DFT results

LDA gives Mg4ZnSTe3Se (P1) (remark: doubtful: it includes the strain energy of another functional's geometry) a Mg$_4$ZnSSe$_4$–Mg$_4$ZnSTe$_4$ mixing energy (P1 endmembers as reference) of 8.119 meV per atom.
r2SCAN+rVV10 gives Mg$_4$ZnSTe$_2$Se$_2$ (P1) a Mg$_4$ZnSSe$_4$–Mg$_4$ZnSTe$_4$ mixing energy (P1 endmembers as reference) of 14.71 meV per atom.